Simulation summary

When a single Fe adatom at a triangular-microfacet step edge (B step) on the (111) face of Rh is calculated with transition-state theory on PBEsol (remark: the same calculation in r2SCAN+rVV10 missed its lab check on barriers), the rate per path of descending the step by a hop (25 °C) is 4.5 s⁻¹, the rate per path of descending the step by a hop (100 °C) is 1000 s⁻¹, the rate per path of descending the step by a hop (250 °C) is 510000 s⁻¹ and the rate per path of descending the step by a hop (400 °C) is 1.6e+07 s⁻¹. We ran transition-state theory on RPBE with r²SCAN+rVV10's prefactor on a single Al adatom at an A step (with a square microfacet) of Ir(111) (remark: the same calculation in r2SCAN+rVV10 missed its lab check on barriers) and found that its rate per path of descending the step by a hop (25 °C) is 5.2e+09 s⁻¹, its rate per path of descending the step by a hop (100 °C) is 2e+10 s⁻¹, its rate per path of descending the step by a hop (250 °C) is 9.6e+10 s⁻¹ and its rate per path of descending the step by a hop (400 °C) is 2.3e+11 s⁻¹. When a single platinum adatom at an A-type step, with its square microfacet, on Cu(111) is calculated with transition-state theory on r²SCAN+rVV10 (remark: this method missed its lab check on barriers; the adatom is metastable, as it's lower once it enters or rearranges the surface), the rate per path of descending the step by a hop (25 °C) is 3.5e-07 s⁻¹, the rate per path of descending the step by a hop (100 °C) is 0.0020 s⁻¹, the rate per path of descending the step by a hop (250 °C) is 37 s⁻¹ and the rate per path of descending the step by a hop (400 °C) is 8600 s⁻¹. We ran transition-state theory on RPBE with PBEsol's prefactor on a single niobium adatom at an A-type step, with its square microfacet, on Ru(0001) (remark: the same calculation in r2SCAN+rVV10 missed its lab check on barriers) and found that its rate per path of descending the step by a hop (25 °C) is 0.0097 s⁻¹, its rate per path of descending the step by a hop (100 °C) is 7.4 s⁻¹, its rate per path of descending the step by a hop (250 °C) is 14000 s⁻¹ and its rate per path of descending the step by a hop (400 °C) is 960000 s⁻¹.